Calculated properties

wurtzite ZnO with Mg on 16.7% of the cation sites, stress-free, one quasi-random Zn40Mg8O48 cell, single domain / DFT (r2SCAN) (remark: the same calculation in r2SCAN+rVV10 missed its lab check) / piezoelectric charge coefficient (d33) 12.6 pm/V / piezoelectric charge coefficient (d31) -6.0 pm/V / piezoelectric charge coefficient (d15) -11.9 pm/V / film piezoelectric modulus d33,f under substrate clamping, along c 6.28 pm/V